Calculated properties

## clean Ru(0001) slab versus a β-Si₃N₄(0001) slab with mixed termination (6.0 OH + 6.0 NH per nm²), initial uptake of tricarbonyl(2,3-dimethylbutadiene)ruthenium with no inhibitor, precursor at 10 Pa
transition-state theory on rev-vdW-DF2//r²SCAN+rVV10 (no better than guessing on published processes) results
remark: this method missed its lab check on sticking probabilities; first steps on ideal surfaces, not a film's selectivity; the limits are for a further step that takes 1 s or no time; the slab has a lower form; this approach missed its lab check on selectivity; uptake on Ru(0001) may be too high
lower limit of log10 of the uptake rate on Ru(0001) over that on hydroxylated Si₃N₄ at 150 °C: 14.7
lower limit of log10 of the uptake rate on Ru(0001) over that on hydroxylated Si₃N₄ at 250 °C: 13.0
lower limit of log10 of the uptake rate on Ru(0001) over that on hydroxylated Si₃N₄ at 350 °C: 11.8
upper limit of log10 of the uptake rate on Ru(0001) over that on hydroxylated Si₃N₄ at 150 °C: 17.2
upper limit of log10 of the uptake rate on Ru(0001) over that on hydroxylated Si₃N₄ at 250 °C: 15.6
upper limit of log10 of the uptake rate on Ru(0001) over that on hydroxylated Si₃N₄ at 350 °C: 13.9